Simulation summary

Q: What does r2SCAN+rVV10 give for a rutile cell of 8 TiO<sub>2</sub> formula units in which tin replaces 1 of the titanium atoms ((110) film clamped to the lattice of MoO2, space group Cm) (remark: not checked against measurements)?
A: The effective coordination number (ECoN) of Sn is 5.9, the maximum Sn displacement from the ideal position is 0.03 Å and the maximum O displacement from the ideal position is 0.11 Å.

Task: estimate the r2SCAN+rVV10 result for the 8-formula-unit CaTiO<sub>3</sub> perovskite supercell with 7 Sn substituted for Ti (one quasi-random cell, stress-free, space group P-1) (remark: not checked against measurements).
Answer: effective coordination number (ECoN) of Sn 6, maximum Sn displacement from the ideal position 0.00 Å, average bond length d<sub>av</sub> of Ti 1.979 Å, shortest Ti bond length 1.976 Å, effective coordination number (ECoN) of Ti 6 and maximum Ti displacement from the ideal position 0.00 Å

Task: estimate the r2SCAN+rVV10 result for Sn-substituted anatase TiO<sub>2</sub> (1 Sn on Ti sites per 8 formula units) (stress-free, space group P-42m) (remark: not checked against measurements).
Answer: effective coordination number (ECoN) of Sn 6, maximum Sn displacement from the ideal position 0.00 Å and maximum O displacement from the ideal position 0.10 Å

Q: What does r2SCAN+rVV10 give for antipolar orthorhombic (Pbca) HfO2 with Sn on 25% of the cation sites (stress-free, one quasi-random Hf24Sn8O64 cell)?
A: The Sn effective coordination number is 6.8, the average first-shell bond length of Sn is 2.129 Å, the Hf effective coordination number is 6.9, the average first-shell bond length of Hf is 2.134 Å, the O effective coordination number is 3.5 and the average first-shell bond length of O is 2.131 Å.

Q: What does r2SCAN+rVV10 give for the 8-formula-unit CaTiO<sub>3</sub> perovskite supercell with 2 Sn substituted for Ti (one quasi-random cell, stress-free, space group P21) (remark: not checked against measurements)?
A: The effective coordination number (ECoN) of Sn is 6, the maximum Sn displacement from the ideal position is 0.01 Å, the average bond length d<sub>av</sub> of Ti is 1.958 Å, the shortest Ti bond length is 1.890 Å, the effective coordination number (ECoN) of Ti is 5.9 and the maximum Ti displacement from the ideal position is 0.07 Å.

Q: What does r2SCAN+rVV10 give for HfO<sub>2</sub> in the antipolar Pbca phase with Sn substituting on 3.12% of cation sites and uncompensated V_O on 1.56% of O sites (stress-free, one quasi-random Hf31SnO63 cell)?
A: The Sn effective coordination number is 5.8, the average first-shell bond length of Sn is 2.307 Å, the Hf effective coordination number is 6.8, the average first-shell bond length of Hf is 2.131 Å, the O effective coordination number is 3.4 and the average first-shell bond length of O is 2.132 Å.

Task: estimate the r2SCAN+rVV10 result for Sn-substituted Pca2₁ ZrO<sub>2</sub>, 12.5% of cation sites (stress-free, one quasi-random Zr28Sn4O64 cell).
Answer: Sn effective coordination number 6.3, average first-shell bond length of Sn 2.106 Å, Zr effective coordination number 6.7, average first-shell bond length of Zr 2.144 Å, O effective coordination number 3.4 and average first-shell bond length of O 2.139 Å

Q: What does r2SCAN+rVV10 give for tetragonal (P42/nmc) Hf0.5Zr0.5O2 with Sn on 6.25% of the cation sites (clamped to the polar phase's (001) plane at 0% biaxial strain, in its own lowest orientation, one quasi-random Hf15Zr15Sn2O64 cell)?
A: The Sn effective coordination number is 5.6, the average first-shell bond length of Sn is 2.058 Å, the Hf effective coordination number is 6.2, the average first-shell bond length of Hf is 2.122 Å, the Zr effective coordination number is 6.4 and the average first-shell bond length of Zr is 2.144 Å.

Q: What does r2SCAN+rVV10 give for perovskite SrSnO3 ((110) film at 0% biaxial strain, space group Pnma) (remark: not checked against measurements; functionals give different space groups)?
A: The effective coordination number (ECoN) of Sn is 6, the maximum Sn displacement from the ideal position is 0.00 Å and the maximum O displacement from the ideal position is 0.40 Å.